DFT results

hydroxylated anatase TiO₂(001) slab with 4.7 terminally bound OH per nm² of surface, N atom (in C7H18NSi, which has no bond to the surface; bonded to H, 2 C and Si; donating an H bond to O) of reacted trimethyl(pyrrolidino)silane (turned into C7H18NSi (with H from the slab, with no bond to the surface)), at a coverage of 0.78/nm²; r2SCAN+rVV10 (remark: the real surface's full reconstruction is left out; other products may be lower); d_N-H: 1.06 Å; length of the shortest nitrogen–carbon bond: 1.51 Å; distance from N to its farthest bonded C neighbor: 1.52 Å; d_N-Si: 1.84 Å; H-to-acceptor separation in the H bond donated to oxygen: 1.60 Å; vertical distance above the highest heavy atom of the adsorbate-free surface: 2.2 Å
clean monoclinic ZrO₂(1̄11) surface, N atom (bonded to H, C and Si, and to Zr of the surface; donating an H bond to O) of intact adsorbed SiH2(NHtBu)2, at a coverage of 0.75/nm²; r2SCAN+rVV10; d_N-H: 1.03 Å; d_N-C: 1.49 Å; d_N-Si: 1.85 Å; adsorbate–substrate bond distance d(N–Zr): 2.46 Å; H-to-acceptor separation in the H bond donated to oxygen: 2.26 Å; vertical distance above the highest heavy atom of the adsorbate-free surface: 1.2 Å
bare, unpassivated (101̄0) GaN, surface N atom (bonded to H and 3 Ga; level with the adsorbate-free surface's top heavy atom) beside reacted HCl (split into Cl (on Ga) and H (on N)), at a coverage of 1.01/nm²; r2SCAN+rVV10 (remark: other products may be lower); d_N-H: 1.02 Å; length of the shortest nitrogen–gallium bond: 1.93 Å; distance from N to its farthest bonded Ga neighbor: 1.95 Å
a-Si₃N₄ surface at coverages of 4.3 nm⁻² for NH₂ and 4.3 nm⁻² for NH, surface N atom (bonded to H and Si, and to C of the adsorbate; donating an H bond to N; 0.6 Å below the adsorbate-free surface's top heavy atom) beside reacted 2,2,6,6-tetramethyl-3,5-heptanedione (enol) (inserted into a surface Si-N bond), at a coverage of 0.43/nm²; r2SCAN+rVV10 (remark: one small patch, and a learned potential made the glass; the surface is metastable, as it has a lower form; other products may be lower); d_N-H: 1.02 Å; d_N-Si: 1.76 Å; N–C bond length to the adsorbate: 1.44 Å; H-to-acceptor separation in the H bond donated to nitrogen: 2.11 Å
bare Cu(100), N atom (bonded to 2 H and C, and to Cu of the surface) of intact adsorbed aniline, coverage 0.99 per nm²; r2SCAN+rVV10; d_N-H: 1.01 Å; d_N-C: 1.41 Å; adsorbate–substrate bond distance d(N–Cu): 2.23 Å; vertical distance above the highest heavy atom of the adsorbate-free surface: 2.2 Å
(111) face of TiN with NH filling all positions of the missing next nitrogen layer, surface N atom (bonded to H and 3 Ti, and to Zr of the adsorbate; donating an H bond to Cl; 0.1 Å above the adsorbate-free surface's top heavy atom; one of 3 alike) beside intact adsorbed ZrCl4, at a coverage of 1.08/nm²; r2SCAN+rVV10 (remark: an idealized termination); d_N-H: 1.03 Å; length of the shortest nitrogen–titanium bond: 2.05 Å; distance from N to its farthest bonded Ti neighbor: 2.17 Å; N–Zr bond length to the adsorbate: 2.31 Å; H-to-acceptor separation in the H bond donated to chlorine: 2.16 Å